When monoclinic TlC4N4H2 [C2/c] is calculated with hybrid DFT (HSE06), the theoretical band-gap energy is 3.98 eV.